Calculated properties

We ran LC-ωPBE + transition-state theory with a kT/h prefactor on a Ga dangling bond (backed by three N) near the interface of SiO2 on the polar faces of GaN (0.7 Å into the GaN from interface 1, the Ga face, (0001), of GaN against SiO2, total charge 0, reaction: Ga• + NH3 → Ga-NH2 + H) (remark: one path at one site in one model; the dangling bond's spin starts on another atom; the released atom ends up bonded, not free; only one step of a longer route, starting from an intermediate; not checked against measurements) and found that its log10 k_f (k_f in s⁻¹, ZPE-corrected) at 125 °C is -3.8, its log10 k_f (k_f in s⁻¹, ZPE-corrected) at 400 °C is 3.3, its log10(k_reverse [s⁻¹]) at 125 °C, incl. ZPE is 8.8 and its log10(k_reverse [s⁻¹]) at 400 °C, incl. ZPE is 10.7.

When a Ge atom (bonded to 3 O at 1.80 to 1.85 Å; 3.1 Å from the defect's centre; 5.0 Å into the amorphous GeO2 from the other interface) at interstitial H (charge 0; spin moment 1 μB; 3.7 Å into the amorphous GeO2 from the interface) in a stack of GeO2 on Ge(001) is calculated with hybrid DFT (HSE06) (remark: one small model of the interface; the H stays a proton, with its electrons on the stack's own atoms), the IAO atomic charge of germanium in the electronic ground state is 1.26 e.

When the reaction Ru(CH2CHCHCH2)(PhEt)* → Ru(CH2CHCHCH)(PhEt)* + H* on Ru(10-15) precovered with 5.9 CO per nm² (1.69 nm² cell, PhEt: ethylbenzene) is calculated with harmonic transition-state theory on optB88-vdW//rev-vdW-DF2 (remark: the same calculation in rev-vdW-DF2 missed its lab check on clean surfaces' barriers; any barrier to entering the layer is left out; may be too fast, as any rise to the separated fragments isn't counted), the log₁₀ of the reaction probability per gas-surface collision at 300 °C, without blocking by the layer is 0.0.

When a surface Ga atom (bonded to 3 O, and to N of the adsorbate; 0.1 Å below the adsorbate-free surface's top heavy atom) beside intact adsorbed aniline on bare β-Ga2O3(010) (coverage 0.73 per nm²) is calculated with PBEsol ΔSCF on r2SCAN+rVV10 geometries (remark: its lab check passed, but had no case like this; the surface is metastable, as it has a lower form), the ΔE_B(Ga 2p3/2) relative to the substrate line is -0.08 eV.

When the Co_Al-O_i pair in Al (space group No. 225) (cell with 108 lattice sites, defect–defect distance 4.41 Å, 1 bridging host atom, O 4-fold coordinated to Al) is calculated with PBEsol on rescaled r2SCAN geometries (remark: not checked against measurements; too high if the lone guest has a lower state with a moment; may not be converged with the k-mesh), the binding energy of the complex (positive if association is favoured) is 0.011 eV.

We ran r2SCAN molecular dynamics on the recoil ejection of SiF3 from the surface of Si(110) surface capped with one H per outermost atom and then modified by adding HF at an areal density of 4.8 nm⁻² (1.25 nm² cell, 0 K, one simulation of a 5.905 eV kick along the outward normal to the whole SiF3 unit, which is anchored by 1 Si-Si bond and whose Si sits 1.43 Å below the top atom) and found that its PE gain (t = 14.8 fs) is 0.54 eV, its PE gain (t = 29.8 fs) is 1.33 eV, its PE gain (t = 46.3 fs) is 2.13 eV, its PE gain (t = 65.8 fs) is 2.90 eV, its PE gain (t = 91.3 fs) is 3.80 eV and its PE gain (t = 125.8 fs) is 4.70 eV.

We ran rev-vdW-DF2 on an ordered monolayer of the carboxylic acid C3H6O2 (R-COOH → RCOO* + ½ H2, R = ethyl) on clean gold (111) surface (2-molecule cell, 3.92 molecules/nm²) (remark: this kind of calculation missed its lab check; without the herringbone reconstruction) and found that its height of the monolayer's topmost atom above that of the uncoated surface, excluding hydrogen atoms is 4.7 angstrom.

We ran r2SCAN ΔSCF on r2SCAN+rVV10 geometries on a C atom (bonded to H and 2 C) of intact adsorbed acetylacetone (enol) on bare bixbyite In2O3(111) (coverage 0.56 per nm²) (remark: not checked against measurements; at best metastable, as a reacted form is lower) and found that its C 1s core-electron binding energy shift (ΔCEBE) from the C whose bonded neighbours are H and 2 C in gas-phase H(acac) is -1.47 eV, its initial-state part of the C 1s shift (relative to C bonded to H and 2 C in gaseous Hacac) is -0.09 eV and its final-state (screening) part of the C 1s shift (relative to C bonded to H and 2 C in gaseous Hacac) is -1.38 eV.

When an O atom (bonded to 3 In; 2.81 Å from the defect) at an O vacancy holding one H (charge +1; as H on metal; the missing O was bonded to 1 In, 2 Ga and 1 Zn; nearest metals Ga at 1.8 Å, Zn at 1.8 Å, In at 2.2 Å, Ga at 2.9 Å and In at 3.7 Å) in amorphous oxide with a metal composition of In:Ga:Zn = 2:1:1 is calculated with DFT (r2SCAN) (remark: such values missed their lab check; a learned potential made the glass; the sign means little, as η is near 1), the oxygen-17 quadrupolar coupling C_Q is -2.54 MHz and the asymmetry parameter η of the electric field gradient tensor is 0.90.

We ran rev-vdW-DF2//r2SCAN+rVV10 on the reaction H* + H* → H2(g) (recombinative desorption) at two bonded surface atoms (Ga-H and Sb-H) on otherwise uncovered (110) surface of GaAs (surface supercell of 1.35 nm²) (remark: not checked against measurements) and found that its reaction energy to the separated products is -0.27 eV, its pre-desorption reaction energy (to adsorbed products) is -0.32 eV and its desorption energy of the gas-phase product is 0.04 eV.

We ran r2SCAN+rVV10 on the short-circuited CoSi2/o-Hf0.5Zr0.5O2/CoSi2 heterostructure (polar Pca2_1 phase, Si-terminated electrodes, all layers (001)-oriented) (8 cation planes thick, ordered alloy, fluorite-type CoSi2 strained to fit the film, abrupt single-domain model, polarization counted from cubic fluorite, with 1/2 O removed for each outermost cation at its top interface, polarized away from the top interface) (remark: not checked against measurements; the electrode is strained by up to 5.1%) and found that its out-of-plane polarization ratio P_mid-film/P_bulk is 96 %.

We ran LAK on r2SCAN geometries on a Zn atom (with a share of the trapped electrons; neighbours O at 2.05, 2.08 and 2.34 Å; H at 2.16 Å; nearest metal Zn at 2.52 Å; 1.7 Å from the defect) at an O vacancy holding one H (charge -1; as H on metal; the missing O was bonded to 1 In and 3 Zn; nearest metals Zn at 1.7 Å, Zn at 1.9 Å, In at 2.1 Å, Zn at 2.6 Å and Zn at 2.9 Å) in amorphous oxide of In and Zn in the atomic ratio 1:5 (remark: such values missed their lab check; a learned potential made the glass; it may ionize in a larger cell; metals trap two of the electrons, and in HSE06 such forms are almost never as stable as charge +1; the sign means little, as η is near 1) and found that its zinc-67 quadrupolar coupling C_Q is -20.2 MHz and its asymmetry parameter η of the electric field gradient tensor is 0.88.

When Ge-O bond breaking by HF2⁻(aq) in GeO2 modeled as a Ge(OH)3-OGe(OH)3 cluster (associative pathway, 3 additional explicit waters, etchant concentration 1 mol/L) is calculated with LC-ωPBE-D3(BJ)/SMD//B3LYP-D4 (remark: this method missed its lab check), the Gibbs free energy of the first intermediate (adduct) relative to the separated reactants at 25 °C is 5.7 kJ mol⁻¹.

We ran HSE06 ΔSCF on r2SCAN+rVV10 geometries on a surface Hf atom (bonded to 5 O and F, and to O of the adsorbate; 3.4 Å below the adsorbate-free surface's top heavy atom) beside intact adsorbed MoO2Cl2 on amorphous HfO2 with 6.7 F atoms/nm² (surface coverage 0.84 nm⁻²) (remark: its lab check passed, but had no case like this; one small patch, and a learned potential made the glass; the surface is metastable, as it has a lower form; its calibration, in a metal, may not carry over; at best metastable, as a reacted form is lower; less sure for a transition metal in a compound) and found that its binding energy E_b of the hafnium 4f7/2 level with respect to the vacuum level of the surface without adsorbates (calibrated to one measured line) is 22.40 eV.

We ran harmonic transition-state theory on r2SCAN+rVV10//rev-vdW-DF2 on the reaction Ir(CH2CHCH2)(CH2CCH2)* → Ir(CH2CHCH2)* + CH2CCH2* on Si-terminated IrSi(011) (axes b < a < c) precovered with 15.3 Si per nm² (A = 1.57 nm²) (remark: the same calculation in rev-vdW-DF2 missed its lab check on clean surfaces' barriers; the surface itself rearranges; an adsorbed state may be short-lived; the saddle has no imaginary mode on a rigid slab; the layer is metastable; the saddle is mainly another motion than the bond's breaking) and found that its log10 of the reverse reaction rate per site in s⁻¹ at unit coverages and 300 °C is -15.5.

We ran hybrid DFT (HSE06) on an O vacancy near the interface of orthorhombic HfO2(100) on amorphous SiO2 (0.3 Å into the orthorhombic HfO2 from interface 2, at a site bonded to 2 Hf + 1 Si) (remark: one site in one model; a metastable level; a nearby site is lower; a lower state of another sort isn't counted; this method missed its lab check; includes rebonding) and found that its optical (+1 → 0) transition level above the o-HfO2 VBM is 4.38 eV, its E_rel (q: +1 → 0, after the vertical transition) is 1.88 eV, its optical (0 → +1) transition level above the o-HfO2 VBM is 0.75 eV, its E_rel (q: 0 → +1, after the vertical transition) is 1.75 eV and its offset ΔQ of the potential energy minima in the configuration coordinate diagram, +1/0 is 10.8 amu^½ Å.